r2SCAN run on Ga8SbAs7 (F-43m, #216), (110) surface, Ga4SbAs3-terminated, with Ga4As4 beneath, from the bulk band edges finished: ionization energy = 4.98 eV